Computed values

Q: What does evGW0 from r2SCAN give for CaMgTi2O6 (space group R3)?
A: The minimum direct band gap (evGW0) is 5.90 eV.

Task: estimate the r2SCAN+rVV10 result for tetragonal Mo3Si4 (space group I4/mmm).
Answer: volume 13.6 Å3/atom

Q: What does r2SCAN+rVV10 give for rhombohedral KAgCa2Cl6 (space group R3)?
A: The formation energy is -2.25 eV per atom.

Task: estimate the a learned potential, which relaxed it where DFT didn't result for hexagonal Cr2CP (space group P6_3/mmc).
Answer: MLFF-relaxed volume 10.50 Å3/atom, formation energy after relaxation with a machine-learned potential only -0.178 eV per atom and ΔE_hull from MLFF-only structural relaxation 127 meV/atom

Task: estimate the r2SCAN, from the Fermi surface result for Ba3Sr2Ge3 (space group Ima2).
Answer: ⟨ωp⟩ 1.53 eV

Task: estimate the r²SCAN result for tetragonal LaRh2Ge7 (space group P4mm).
Answer: volume 20.4 Å3/atom

Q: What does r²SCAN give for tetragonal La2MgO4 (space group I4/mmm)?
A: The volume is 13.6 Å3/atom.

Task: estimate the r²SCAN result for rhombohedral Cu2Th3P2O4 (space group R-3m).
Answer: magnetic moment per atom 0.00 μB/atom

Q: What does r2SCAN+rVV10 give for CdSb7As (space group Cm)?
A: The formation energy is 0.00 eV per atom.

Task: estimate the G0W0@r2SCAN (with r2SCAN's spin-orbit coupling added) result for tetragonal K2GaAlTe4 (space group I-42m).
Answer: calculated smallest direct gap from G0W0 with spin-orbit coupling 2.62 eV and calculated energy difference between the lowest direct and fundamental quasiparticle gaps (G₀W₀ including spin–orbit coupling) 0.33 eV

Q: What does r2SCAN+rVV10 give for orthorhombic CsAsO2 (space group P2_12_12_1)?
A: The Vzz(As) is -31.04 10²¹ V/m², the EFG asymmetry parameter η at As is 0.39, the ν_NQR(⁷⁵As) is 119.7 MHz and the arsenic-75 nuclear quadrupole coupling is 233.4 MHz.

Task: estimate the GGA-PBEsol result for rhombohedral Pb2DyTaO6 (space group R3).
Answer: crystal density 9.81 g/cc

Q: What does r²SCAN give for tetragonal Li2Cd3PbBi4 (space group P4/mmm)?
A: The energy width of the hyperbolic regime is 0.00 eV, the CIELAB chroma is 1, the color coordinate L* is 95, the a* (redness/greenness) is -1, the yellowness (b*) is 1 and the minimum plasma energy over polarizations is 5.43 eV.

Task: estimate the vdW-DF3-opt2 result for rhombohedral MgInCl3 (space group R-3).
Answer: magnetic moment per atom 0.00 μB/atom

Q: What does GGA-PBEsol give for rhombohedral Cs3Zr4Se8 (space group R3m)?
A: The volume is 28.4 Å3/atom.

Task: estimate the r²SCAN result for Na9NS3 (space group Pm-3m).
Answer: crystal density 2.03 g/cc, energy relative to competing phases 92 meV/atom and atomization energy per atom 2.60 eV per atom